At the transition-state theory on rev-vdW-DF2//r2SCAN+rVV10 level, the reaction GeH4(g) → GeH3* + H* (dissociative adsorption) at the two atoms of one dimer (bare Si and bare Si) on clean Si(001)-2×1 with a single Ge atom immediately beneath the site (2.36 nm² cell) (remark: r2SCAN+rVV10 missed its lab check on barriers) shows a log10 of the reaction rate per free site in s⁻¹ from the gas at 1 Torr and 400 °C of 2.9, a log10 of the reaction rate per free site in s⁻¹ from the gas at 1 Torr and 600 °C of 2.9, a log10 of the reaction rate per free site in s⁻¹ from the gas at 1 Torr and 800 °C of 3.0, a log10 of the reaction rate per free site in s⁻¹ from the gas at 1 Torr and 1000 °C of 3.1, a log₁₀ of the first-order rate constant for reaction from the adsorbed state, in s⁻¹, at 400 °C of 9.6 and a log₁₀ of the first-order rate constant for reaction from the adsorbed state, in s⁻¹, at 600 °C of 10.2.
According to transition-state theory on HSE06-D3(BJ)//r2SCAN+rVV10, the reaction O-H* + HfCl4 → O-HfCl3* + HCl (first ligand exchange) on α-quartz SiO2(0001) with 9.7 geminal silanols per nm² (1.44 nm² cell) (remark: r2SCAN+rVV10 missed its lab check on barriers; a higher saddle may lie on the way; the products lie above the transition state) has a log10 of the reaction rate per free site in s⁻¹ from the gas at 1 Torr and 300 °C of 4.1, a log10 of the reaction rate per free site in s⁻¹ from the gas at 1 Torr and 400 °C of 3.5, a log₁₀ of the first-order rate constant for reaction from the adsorbed state, in s⁻¹, at 100 °C of 4.0, a log₁₀ of the first-order rate constant for reaction from the adsorbed state, in s⁻¹, at 200 °C of 5.8, a log₁₀ of the first-order rate constant for reaction from the adsorbed state, in s⁻¹, at 300 °C of 6.9 and a log₁₀ of the first-order rate constant for reaction from the adsorbed state, in s⁻¹, at 400 °C of 7.7.
According to transition-state theory on r2SCAN+rVV10, the reaction SiH3CH3(g) → SiH2CH3* + H* (dissociative adsorption) at two neighbouring rebonded atoms at a step's foot (bare Si and bare Si) on clean vicinal Si(001)-2×1 with rebonded SB steps (4.73 nm² cell) (remark: this method missed its lab check on barriers; the steps were kept buckled, though a level form with spins is lower in some methods) has a log10 of the reaction rate per free site in s⁻¹ from the gas at 1 Torr and 400 °C of 4.5, a log10 of the reaction rate per free site in s⁻¹ from the gas at 1 Torr and 600 °C of 4.0, a log10 of the reaction rate per free site in s⁻¹ from the gas at 1 Torr and 800 °C of 3.7 and a log10 of the reaction rate per free site in s⁻¹ from the gas at 1 Torr and 1000 °C of 3.5.
At the transition-state theory on RPBE//r2SCAN+rVV10 level, the etch step CH3F(g) → CH3 (on 1 Si) + F (on 1 Si) (CH3F breaking its C-F bond) on bare 4H-SiC(11-20) (1.07 nm² cell) (remark: not checked against measurements; a lower path may exist; a spin crossing wasn't calculated) shows a log10 of the reaction rate per free site (s⁻¹) from the gas at 1 Torr and 25 °C of -4.6, a log10 of the reaction rate per free site (s⁻¹) from the gas at 1 Torr and 250 °C of -1.4 and a log10 of the reaction rate per free site (s⁻¹) from the gas at 1 Torr and 600 °C of 0.6.
At the transition-state theory on ωB97M-V//r2SCAN+rVV10 level, the reaction SiCl2(g) + Cl* → SiCl3* (insertion in a surface bond) at a surface Ge atom on Cl/Ge(001)-(2×1) (2.56 nm² cell) (remark: not checked against measurements) shows a log10 of the reaction rate per free site in s⁻¹ from the gas at 1 Torr and 300 °C of 1.0, a log10 of the reaction rate per free site in s⁻¹ from the gas at 1 Torr and 400 °C of 1.1, a log10 of the reaction rate per free site in s⁻¹ from the gas at 1 Torr and 500 °C of 1.1, a log₁₀ of the first-order rate constant for reaction from the adsorbed state, in s⁻¹, at 300 °C of 9.6, a log₁₀ of the first-order rate constant for reaction from the adsorbed state, in s⁻¹, at 400 °C of 9.9 and a log₁₀ of the first-order rate constant for reaction from the adsorbed state, in s⁻¹, at 500 °C of 10.1.
At the transition-state theory on HSE06-D3(BJ)//r2SCAN+rVV10 level, the etch step (*N)2(*NH)Si(OH) + H2O(g) → (*N)2Si(OH)2···*NH2 (H2O adding across the Si-N back bond (to *NH)) on (0001) surface of β-Si₃N₄ terminated by OH (6.0 nm⁻²) and NH (6.0 nm⁻²) (1.50 nm² cell) (remark: r2SCAN+rVV10 missed its lab check on barriers; the surface is metastable, as it has a lower form) shows a log10 of the reaction rate per free site in s⁻¹ from the gas phase at 1 Torr and 25 °C of -24.0, a log10 of the reaction rate per free site in s⁻¹ from the gas phase at 1 Torr and 250 °C of -12.9, a log10 of the reaction rate per free site in s⁻¹ from the gas phase at 1 Torr and 600 °C of -6.8, a base-10 logarithm of the first-order rate constant in s⁻¹ for reaction of the adsorbed reactant at 25 °C of -22.0, a base-10 logarithm of the first-order rate constant in s⁻¹ for reaction of the adsorbed reactant at 250 °C of -7.3 and a base-10 logarithm of the first-order rate constant in s⁻¹ for reaction of the adsorbed reactant at 600 °C of 0.6.
According to transition-state theory on HSE06-D3(BJ)//r2SCAN+rVV10, the ligand transfer F* + SiHCl(CH3)2 → Cl* + SiHF(CH3)2, which hands Cl to a top Zr atom (originally bonded to 6 F) on β-ZrF4(100) (1.54 nm² cell) (remark: r2SCAN+rVV10 missed its lab check on barriers) has a log10 of the reaction rate per free site (s⁻¹) from the gas at 1 Torr and 150 °C of -0.9, a log10 of the reaction rate per free site (s⁻¹) from the gas at 1 Torr and 250 °C of -0.8, a log10 of the reaction rate per free site (s⁻¹) from the gas at 1 Torr and 350 °C of -0.6, a log10 of the first-order rate constant in s⁻¹ for reaction of the adsorbed reactant at 150 °C of 1.3, a log10 of the first-order rate constant in s⁻¹ for reaction of the adsorbed reactant at 250 °C of 3.3 and a log10 of the first-order rate constant in s⁻¹ for reaction of the adsorbed reactant at 350 °C of 4.7.
According to transition-state theory on HSE06-D3(BJ)//r2SCAN+rVV10, the ligand transfer F* + BBr3 → Br* + BFBr2, which hands Br to a top Hf atom (originally bonded to 6 F) on HfF4(100) (1.52 nm² cell) (remark: r2SCAN+rVV10 missed its lab check on barriers; a lower path may exist) has a log10 of the reaction rate per free site (s⁻¹) from the gas at 1 Torr and 150 °C of 3.2, a log10 of the reaction rate per free site (s⁻¹) from the gas at 1 Torr and 250 °C of 2.7, a log10 of the reaction rate per free site (s⁻¹) from the gas at 1 Torr and 350 °C of 2.4, a log10 of the first-order rate constant in s⁻¹ for reaction of the adsorbed reactant at 150 °C of 9.8, a log10 of the first-order rate constant in s⁻¹ for reaction of the adsorbed reactant at 250 °C of 10.5 and a log10 of the first-order rate constant in s⁻¹ for reaction of the adsorbed reactant at 350 °C of 10.9.